First-principles data

crystal & space group & case & functional & remark & result \\
\hline
Zr(cyclo[CCHCHCHCH])Cl3 adsorbed on Si-terminated ZrSi2(021) (axes c < a < b) & - & - & r2SCAN+rVV10//rev-vdW-DF2 & the same calculation in rev-vdW-DF2 missed its lab check & E$_{f}$ (vs. Zr(s), CH$_{4}$(g), HCl(g), H$_{2}$(g)) -0.52 eV \\
nickel monosilicide & Pnma, No. 62 & F-O pair (F off-centre on a vacant Si site and O off-centre on a vacant Ni site), MnP type structure, 96-site supercell, 2.47 Å apart, on lattice sites 2.26 Å apart, sharing no host neighbours, F beside 2 Ni, O beside 3 Si & PBEsol on rescaled r2SCAN geometries & not checked against measurements; may include binding to the vacancies beside the guests; the interaction reaches far, so further shells and periodic images may matter & binding energy (positive for attraction) 0.963 eV \\
cubic Y2O3 & Ia-3 & Cu on Y's site, on the Y site with 6 O neighbours at a mean 2.28 Å, net spin 2 μB at charge +2 and 1 μB at charge +1 & DD-r2SCAN & the same atoms are lower as another defect; the host also self-traps holes; such barriers missed their lab check, and real ones can be far lower & classical barrier for hole capture at charge state +1 (configuration-coordinate diagram) 0.00 eV; nonradiative hole capture barrier in the Marcus approximation, charge state +1 before capture 0.00 eV \\
interstitial oxygen close to the interface of a-HfO$_{2}$ on 1L MoS$_{2}$ & - & 0.4 Å into the monolayer MoS2 from interface 1, bonded to 3 Hf at charge +1, bonded to 3 Hf at charge -2 & HISS & one site in one model; one charge is only metastable; includes a wider rearrangement of the stack; the defect moves or rebonds away from this site; not converged with the cell's size; its depth differs with its charge; the same calculation in HSE06 missed its lab check & (0/-1) charge transition level above the VBM of monolayer MoS$_{2}$ 3.17 eV \\
SiH$_{2}$I$_{2}$(ads) on (Co,Si)-terminated CoSi(100) with preadsorbed Co (20.5 nm⁻²) & - & in-plane cell area 1.17 nm² & RPBE//rev-vdW-DF2 & the same calculation in rev-vdW-DF2 missed its lab check on clean surfaces; an adsorbed state may be short-lived; it may split as it lands; an adsorbate has partly split; it binds differently on the clean surface & adsorption energy relative to that on the clean surface (positive = destabilized) 1.12 eV \\
reaction Ir(C2H4)2(Cp)* + O* → Ir(cyclo[CCHCHCHCH])(C2H4)2* + OH* on Ir(211) precovered with 7.7 O per nm² & - & in-plane cell area 1.82 nm² & r2SCAN+rVV10//rev-vdW-DF2 & the same calculation in rev-vdW-DF2 missed its lab check on clean surfaces' barriers; the barrier may be too high, as the path starts above the reactants' lowest state & activation energy E$_{a}$ (reference: reactants adsorbed separately) 1.12 eV \\
aqueous conversion of [AsO2(HPO4)(OH)]²⁻ (tetrahedral, singlet, ligand bound by 1 phosphoryl O, protonated at phosphoryl O) to [As(PO4)(OH)4]²⁻ (trigonal bipyramidal, singlet, ligand bound by 1 phosphoryl O) & - & balanced by liquid water; ligand, in any protonation state: phosphate & ωB97M-V/SMD//B3LYP-D4 with no outer waters & not checked against measurements & standard-state Gibbs free energy change (25 °C) 27.1 kJ/mol \\
O dangling bond (backed by one Si) with added H near the interface of SiO2 on Si(001) under 1.5% biaxial tension & - & distance from interface 1 into the amorphous SiO$_{2}$: 5.4 Å & DFT-r2SCAN & one site in one model; a lower structure may be missing; the same calculation in HSE06 missed its lab check & H passivation (binding) energy vs. interstitial H at 5.2 Å depth in amorphous SiO$_{2}$, E$_{F}$ − E$_{V}$ = 0 in Si, positive if bound 3.43 eV; hydrogen binding energy relative to the interstitial 5.2 Å inside amorphous SiO$_{2}$, with the Fermi level at the middle of the Si band gap (positive if bound) 3.43 eV; binding energy of H relative to an interstitial H 5.2 Å into the amorphous SiO$_{2}$, E$_{F}$ at the conduction-band minimum of Si (positive = bound) 3.43 eV \\
regular Si–O bond, near-interface, SiO$_{2}$ on Al$_{0.25}$Ga$_{0.75}$N polar faces & - & 1.4 Å into the amorphous SiO2 from interface 2, the N face, (000-1), of Al0.25Ga0.75N against SiO2, total charge 0, reaction: Si-O + H2 → Si-H + H-O & r2SCAN+rVV10 & one path at one site in one model; the bonds that change differ from those named; the products have a lower arrangement; not checked against measurements & energy of the reaction-path end point relative to the neutral site and H$_{2}$ at infinite separation 1.73 eV \\
the gas-phase ligand exchange RuF5 + GeH4 → RuHF4 + GeH3F & - & - & PW6B95-D3(BJ)//ωB97X-D3(BJ) & not checked against measurements & transition-state enthalpy relative to the free reactants at 298 K for the quartet pathway -42.5 kJ/mol \\
zinc-blende ZnS(110) with 1 ML H$_{2}$S relative to surface Zn, 1/3 ML of it dissociated into SH and H & - & reaction S-H* + Ti(NMe2)4 → S-Ti(NMe2)3* + HNMe2 (first ligand exchange), A = 1.22 nm² per surface cell & RPBE//r2SCAN+rVV10 & not checked against measurements; the reference surface relaxed to a lower form & E$_{ads}$ of the unreacted molecule (negative = bound) 1.02 eV; energy of reaction between isolated reactants and isolated products -0.27 eV; ΔE$_{rxn}$ from the separated reactants to the adsorbed products, prior to desorption 0.07 eV; E$_{des}$ (product) -0.34 eV \\
ZrB2 & P6/mmm & (11-20) surface, AlB2-type structure, 15.8 Å slab, relaxed in the 1×1 cell, cut between atomic planes 1.58 Å apart, with Zr and B outermost on both sides, for the outermost Zr atom & DFT-r2SCAN & - & vertical shift from the bulk lattice site (positive towards the vacuum) 0.07 angstrom; lateral atomic relaxation from the bulk-truncated position 0.00 angstrom; Bader effective charge Q 1.62 e; shortest zirconium-boron distance 2.57 angstrom \\
the gas-phase protolysis Pt(MeCp)(CH3)2(NH2) + NH3 → Pt(MeCp)(CH3)(NH2)2 + CH4 & - & - & transition-state theory with Eckart tunneling on PW6B95-D3(BJ)//ωB97X-D3(BJ) & the same calculation in ωB97M-V missed its lab check on rates & log10 of the high-pressure-limit rate constant (cm³ molecule⁻¹ s⁻¹) at 100 °C -39.1; log10 of the high-pressure-limit rate constant (cm³ molecule⁻¹ s⁻¹) at 200 °C -33.9; log10 of the high-pressure-limit rate constant (cm³ molecule⁻¹ s⁻¹) at 300 °C -30.4; log10 of the high-pressure-limit rate constant (cm³ molecule⁻¹ s⁻¹) at 400 °C -27.9 \\
monoclinic HfO2 & P21/c & Si on Hf's site next to W on Hf's site, charge 0, C1 symmetry, local vibrational mode: the 2nd highest of 2, mainly a stretch of O-Si & PBEsol at r2SCAN's lattice & its lab check passed, but had no case like this; may lie within the host's longitudinal optical band & harmonic vibrational frequency 816 cm^-1 \\
3C-silicon carbide & F$\bar{4}$3m, No. 216 & Pt in an interstitial position, defects of charge +2, ignoring scattering from mobile carriers & HSE06 (partly with r2SCAN force constants) + T-matrix and Boltzmann transport & the same calculation in r2SCAN missed its lab check on dopants that give free carriers; the defect's scattering is probably a little low; may not be converged in the phonon mesh; from a small supercell, whose images affect the defect strongly & defect concentration giving Δκ$_{L}$/κ$_{L}$,0 = −10% at 300 K 1.3e+18 cm^-3; defect concentration giving Δκ$_{L}$/κ$_{L}$,0 = −50% at 300 K 2.2e+19 cm^-3 \\
P diffusion along the coincidence-site-lattice interface between Rh(111) and N-terminated WC-structured TaN(0001) & - & 16:13 surface unit cells, twist angle 13.9°, in-plane strain in TaN of 1.5% and 1.5% & DFT-PBEsol & the same calculation in r2SCAN missed its lab check; an idealized interface & [$\bar{1}$01] diffusion activation energy, migration plus any defect formation 1.69 eV; [1$\bar{2}$1] diffusion activation energy, migration plus any defect formation 1.69 eV; activation energy difference relative to bulk diffusion, along the easiest direction -0.82 eV; lowest grain-boundary diffusion activation energy relative to bulk, including the segregation energy -1.42 eV \\
antiparallel bilayer of H-WTe2 on GaS with its upper layer shifted 1/6 of the cell's long diagonal from AbbA AcA stacking & - & site letters ordered from the bottom, upper-case letters for anions, strained to a shared in-plane lattice, AbbA BaB configuration at 1/3 & r2SCAN+rVV10 & not checked against measurements & ΔE$_{stack}$ w.r.t. AbbA BaB 45.07 meV per unit cell; distance from the top atomic plane of the lower layer to the bottom atomic plane of the upper layer 3.755 angstrom; Δφ (electrostatic potential in vacuum, above minus below) -14.9 mV \\
subsurface boron occupying an interstitial position in Nb(110) & - & 1.6 B atoms/nm², lowest-energy site 2.15–4.3 Å below the surface & r2SCAN+rVV10 on rescaled rev-vdW-DF2 geometries & the same calculation in rev-vdW-DF2 missed its lab check on pure metals & absorption energy of B relative to BH$_{3}$(g) − 3/2 H$_{2}$(g) (negative = exothermic) -0.99 eV; energy relative to the adsorbed state B* -0.05 eV \\
HfO$_{2}$/SiO$_{2}$/Si(110) & - & O atom (bonded to 2 Si at 1.60 Å with an angle of 153°; 2.3 Å from the defect's centre; 1.9 Å into the amorphous SiO2 from the SiO2/HfO2 interface nearest the channel's lower face) at interstitial H (charge -1; 0.6 Å into the amorphous SiO2 from the SiO2/HfO2 interface nearest the channel's lower face) in a stack & HSE06 ΔSCF & atoms' shifts narrowly missed their lab check; one small model of the interface & O 1s binding energy shift with respect to the same atom without the defect -0.76 eV \\
w-aluminum nitride & - & O in an interstitial position, spin magnetic moments of 0 and 1 μB in charge states 0 and -1, respectively & HSE06 + one-dimensional multiphonon theory & one charge is never the lowest (negative U); the carrier changes its orbital on the way; one vibration describes it poorly; other routes probably dominate; such values missed their lab check badly, and real capture can be far faster & direct nonradiative multiphonon hole capture cross section at T = 300 K, initial charge state -1 2e-18 cm²; direct nonradiative multiphonon hole capture cross section at T = 150 K, initial charge state -1 2.1e-18 cm²; direct nonradiative multiphonon hole capture cross section at T = 450 K, initial charge state -1 3.3e-18 cm²; hole capture coefficient C$_{p}$ at 300 K by direct multiphonon capture, initial charge state -1 1.9e-11 cm³/s; E$_{a}$(σ$_{p}$) near 300 K, q = -1 before capture 0.02 eV \\
the reaction CH3CH2OH* → CH3CH2O* + H* on Mo(110) precovered with 10.7 O per nm² & - & 1.12 nm² cell & RPBE//rev-vdW-DF2 & not checked against measurements; the layer rearranges into a lower form than its reference; the layer has a lower arrangement that the search missed & energy of reaction with all species adsorbed separately -0.90 eV \\
indium(III) arsenide & F$\bar{4}$3m, No. 216 & stretched equally in all directions within (110), thickness unconstrained & DFT-r2SCAN & - & bond distance r_In–As (bond with the largest elongation, ε$_{biaxial}$ = 22%) 3.227 angstrom \\
gas-phase protolysis Ru(C2H5)Cp(CO)2 + HBr → RuCpBr(CO)2 + C2H6 & - & - & r2SCAN-D4//ωB97X-D3(BJ) & the same calculation in ωB97M-V missed its lab check on transition metals' reaction enthalpies & enthalpy change from reactants to products at 298 K -113.9 kJ/mol \\
CoSi2 & Fm-3m & off-center O on Co's site & DFT-PBEsol & not checked against measurements & relative formation energy of O (most stable site = 0) under extreme Co-rich conditions, at which a native defect forms at no energy cost 0.20 eV \\